Computed values

rhombohedral Zn2HfSnO6 in #146 (at 4 GPa) was studied in r2SCAN (remark: doubtful), where its reciprocal of the direction-averaged inverse hole effective mass equals 4.142 m₀. Within PET-OMat-S (machine-learned potential), Mg2CdZnO4 in P3m1 (+1% biaxial strain in the (11-20) plane) is found to have a lowest ω_opt(Γ) (< 0 if imaginary) of 59.00 cm-1. monoclinic PtPdTeSe3 in #7 was studied in rev-vdW-DF2, where its density of states within about 0.4 eV of the Fermi energy equals 0.286 states/eV per atom. W4SeTe7 in P3m1 was studied in GLLB-SC, where its calculated band gap equals 0.86 eV.